First-principles data

* BaAg2SnTeS3 (P1): HSE06 + SOC thermoelectric power of the undoped crystal at 600 K with density-of-states scattering -427 uV/K